GeSc$_{4}$Te$_{7}$ (P-3m1)
functional: vdW-DF-cx
cell volume per atom: 28.7 Å^3/atom

ZrNi$_{4}$As$_{2}$ (P4$_{2}$/mnm), -1% (001) biaxial strain
functional: DFT-LDA
mean density of states in a window of roughly ±0.4 eV centred on E$_{F}$: 0.712 states/eV per atom

BaCo$_{2}$Cr$_{2}$O$_{8}$ (R-3)
functional: PBE+U
maximum atom-resolved spin moment: 2.040 Bohr magnetons

Ag$_{3}$Mo (Fm-3m)
functional: GGA-PBE
remark: not the ground state
net magnetization: 0.21 μB per atom

ZrTiH$_{2}$ (Pmm2)
functional: PET-OMat-S (machine-learned potential)
remark: without LO-TO splitting
highest optical phonon frequency at Γ: 1383 cm-1

TlBiSe$_{2}$ (thallium bismuth selenide) (R-3m)
functional: GGA-PBE
remark: doubtful: the gap is so narrow that the bands may be inverted
directionally averaged hole effective mass (harmonic mean): 0.131 m₀

Cs2LiV3F12 (R-3m)
functional: PBE+U
formation energy from the elements: -3.25 eV/atom

In$_{2}$MnFeO$_{6}$ (P-6m2), [0001]–[1-100] shear strain: +3.38%
functional: GGA-PBEsol
net magnetization: 0.86 μB per atom

Fe21In2B6 (Fm-3m)
functional: GGA-PBE
a-axis length: 10.76 Å

WNbS$_{4}$ (P-6m2)
functional: PBE+D3(BJ)
mass per unit volume: 6.229 g/cm³
average nearest-neighbor distance ⟨d$_{NN}$⟩: 2.435 Å
a-axis length: 3.225 Å
c-axis length: 11.99 Å
avg. NN distance at the Nb site (6 neighbors): 2.449 Å

W$_{4}$AlS$_{8}$ (F-43m)
functional: r²SCAN
remark: doubtful: it includes the strain energy of another functional's geometry
formation energy from the elements: -0.88 eV/atom

HgZn$_{2}$PSb (P4mm)
functional: r2SCAN+rVV10
remark: doubtful
mean density of states in a window of roughly ±0.2 eV centred on E$_{F}$: 0.326 states/eV per atom

CoS$_{2}$ (cobalt disulfide) (Pa-3), FM state
functional: GGA-PBEsol
a-axis length: 5.397 Å
mass per unit volume: 5.199 g/cm³
measured: CoS2 (Pa-3): a = 5.535 Å; CoS2 (cattierite, Pa-3): density = 4.82 g/cm³ (natural mineral, minor Ni and Fe)

WSiC$_{2}$ (P6$_{3}$mc), +3% (0001) biaxial strain
functional: GGA-PBE
remark: without LO-TO splitting
highest optical phonon frequency at Γ: 698 cm-1

alpha-cristobalite GeO2 (P41212)
functional: DFT-LDA
remark: without LO-TO splitting
highest optical phonon frequency at Γ: 920 cm-1
measured: GeO2 (rutile, P42/mnm): highest zone-centre phonon = 870 cm⁻¹ (B2g Raman)

C (carbon), 2D sheet, isotropic in-plane strain of -3%
functional: rSCAN
energy relative to the unstrained structure: 69.30 meV per atom
avg. in-plane σ$_{2D}$ (tension > 0): -15.13 N/m